Computed values

We ran MS1 on WZr4C4 [I4/m, #87] and found that its near-Fermi-level density of states (DOS, window half-width ≈ 0.2 eV) is 0.392 states/eV per atom.
When Fe5Ge2 [C2/m] (no spin) is calculated with RPA@PBEsol (remark: doubtful: it includes the strain energy of another functional's geometry), the E − EFM (reference started ferromagnetic) is 305.9 meV per Fe atom.
When Bi4Ag2Mg2Sr3 [P-3m1, #164] (-2.4% biaxial strain in the (0001) plane) is calculated with r2SCAN, the E_strained − E_unstrained is 13.35 meV/atom and the average in-plane stress (σxx + σyy)/2 (tensile > 0) is -2.943 GPa.
We ran MACE-MPA-0 (machine-learned potential) on Co4Rh2WMo [Amm2, #38] and found that its arithmetic mean of the Voigt and Reuss shear moduli is 133.3 GPa, its isotropic Young's modulus in the Voigt–Reuss–Hill (VRH) scheme is 342.8 GPa, its Poisson's ratio νH in the Hill approximation is 0.286, its speed of sound (longitudinal, polycrystalline) is 6.136 km s⁻¹, its speed of sound (shear waves, polycrystal) is 3.357 km s⁻¹ and its elastic Debye temperature θD is 478.2 K.
When Co4EuAs3 [P4/mmm, #123] is calculated with HSE06, the near-Fermi-level density of states (DOS, window half-width ≈ 0.2 eV) is 0.302 states/eV per atom, the spin polarization P close to the Fermi level is 11.16 % and the maximum atom-resolved spin moment is 6.929 Bohr magnetons.
When Ni3Pt2Fe3 [R3m, #160] is calculated with PBEsol, the near-Fermi-level density of states (DOS, window half-width ≈ 0.2 eV) is 0.995 states/eV per atom, the spin polarization P close to the Fermi level is -61.41 % and the maximum atom-resolved spin moment is 2.749 Bohr magnetons.
We ran PBEsol on Y6SiGe5 [C2, #5] and found that its formation energy from the elements is -0.96 eV/atom.
We ran r2SCAN on In8IrCu3 [Pm-3m, #221] (at 3 GPa) and found that its unit-cell parameter a is 6.242 Å, its ρ_calc is 8.885 g/cm3, its mean NN distance is 2.701 Å, its shortest Cu nearest-neighbour distance is 2.699 Å, its longest Cu–neighbour distance in the first coordination sphere is 2.699 Å and its ΔV/V is -3.416 %.
When tetragonal NbLaO4 is calculated with MACE-MPA-0 (machine-learned potential), the formation energy from the elements is -3.28 eV/atom.
When Ag4Cr [P-1, #2] is calculated with PET-OMat-S (machine-learned potential), the elastic Debye temperature θD is 228.7 K.
We ran PET-OMat-S (machine-learned potential) on Ru3Cr [Pm-3m, #221] (+0.8% uniaxial strain along [001]) and found that its E_strained − E_unstrained is 0.524 meV/atom and its uniaxial stress (tension positive) is 1.621 GPa.
We ran PBEsol on Co2RhTa [P4/mmm, #123] (-2% biaxial strain in the (100) plane) and found that its cell volume per atom is 12.2 A^3/atom.
We ran SevenNet-l3i5 (machine-learned potential) on MnCrNb2 [Fm-3m, #225] and found that its B0 is 244 GPa.
When Pt6MnTa [P4/mmm, #123] is calculated with PET-OMat-S (machine-learned potential), the arithmetic mean of the Voigt and Reuss shear moduli is 95.33 GPa, the isotropic Young's modulus in the Voigt–Reuss–Hill (VRH) scheme is 250.6 GPa, the C11 is 367.8 GPa, the C12 is 130.2 GPa, the C13 is 179.8 GPa and the C33 is 313.0 GPa.
We ran rev-vdW-DF2 on SnBaO2 [Pmmn, #59] and found that its cell volume per atom is 24.0 A^3/atom.
When FeMn2As [F-43m, #216] (+3% biaxial strain in the (110) plane, other dimensions held) is calculated with PBEsol (remark: doubtful), the mean NN distance is 2.460 Å, the shortest Fe nearest-neighbour distance is 2.454 Å and the longest Fe–neighbour distance in the first coordination sphere is 2.525 Å.
We ran HSE06 on Si [Ia-3, #206] (+3% uniaxial strain along [110]) and found that its E_strained − E_unstrained is 8.712 meV/atom and its uniaxial stress (tension positive) is 5.102 GPa.
We ran SevenNet-0 (machine-learned potential) on CuAgNa2Te2 [P-6m2, #187] and found that its B0 is 33 GPa.
When Rb3Cs3Cd6AsP5 [P31m] (-0.75% uniaxial strain along [1-100]) is calculated with revPBE0, the theoretical Eg is 1.52 eV.
We ran r2SCAN+D3(BJ) on C2H6Mg [P21/c, #14] and found that its reciprocal of the direction-averaged inverse hole effective mass is 2.158 m0.
We ran PET-OMat-S (machine-learned potential) on Hf2V2CN3 [Cmmm] and found that its formation energy from the elements is -1.24 eV/atom.
We ran r2SCAN on AlGa3Ta4 [Pmm2, #25] and found that its cell volume per atom is 16.2 A^3/atom.
When AlTi2BiO6 [I4mm] is calculated with PET-OMat-S (machine-learned potential), the C44 is 25.36 GPa, the Poisson's ratio νH in the Hill approximation is 0.328, the speed of sound (longitudinal, polycrystalline) is 5.429 km s⁻¹, the speed of sound (shear waves, polycrystal) is 2.744 km s⁻¹ and the elastic Debye temperature θD is 384.6 K.
We ran rVV10 on C14H14Cl2N2OZn [P-1, #2] and found that its theoretical Eg is 1.82 eV.
We ran SCAN on CdK2Si [Cmcm, #63] and found that its theoretical direct band gap is 0.511 eV.
We ran PET-OMat-S (machine-learned potential) on Mn5Ta4Y [P4/mmm, #123] (remark: without LO-TO splitting) and found that its ω_max(Γ) is 286 cm-1.
When HfVS4 [I-4, #82] (spins ferromagnetic) is calculated with WC, the net magnetic moment μ is 0.16 μB per atom.
We ran r2SCAN on SrCaSnPbTe4 [P2/m] (+3% uniaxial strain along [010]) and found that its cell volume per atom is 35.2 A^3/atom.
When Cr5Ta4Ti [P4/mmm, #123] is calculated with vdW-DF2, the near-Fermi-level density of states (DOS, window half-width ≈ 0.2 eV) is 1.254 states/eV per atom.
When Zn2GeVP4 [I-4, #82] is calculated with PBEsol, the near-Fermi-level density of states (DOS, window half-width ≈ 0.2 eV) is 0.298 states/eV per atom, the spin polarization P close to the Fermi level is 75.91 % and the maximum atom-resolved spin moment is 0.855 Bohr magnetons.
We ran r2SCAN on CoSr2O2ClI [I4mm, #107] and found that its near-Fermi-level density of states (DOS, window half-width ≈ 0.2 eV) is 0.085 states/eV per atom, its spin polarization P close to the Fermi level is -30.72 % and its maximum atom-resolved spin moment is 2.503 Bohr magnetons.
When SnCuAgY [F-43m, #216] is calculated with HSE06, the theoretical Eg is 0.00 eV.